First-principles data

[HSE] 4H-SiC [P63mc], at 10 GPa: calculated band gap = 3.22 eV; vs measured: SiC (4H, P63mc) at ambient pressure: band gap 3.2 eV (298 K)